First-principles data

| Formula | Symmetry | Case | Method | Remark | Result |
|---|---|---|---|---|---|
| CuPtSrAs2 | P4/nmm, #129 | (100) surface, thickness t = 6.5 Å | HSE06 | - | electronic density of states near the Fermi level (within about 0.2 eV) 0.403 states/eV per atom |
| CuLi4NCl2 | Immm, #71 | - | LDA | - | bulk modulus B 45 GPa |
| ReMoS3Te | Pm, #6 | isolated sheet, 2-layer slab | rVV10 | - | cleavage energy Ecl 0.53 J m-2 |
| Ni3MgB | Pm-3m, #221 | neutral V_B, 35-atom supercell, referenced to the pure elements | HSE06 | doubtful: it includes the strain energy of another functional's geometry | E_form 0.01 eV |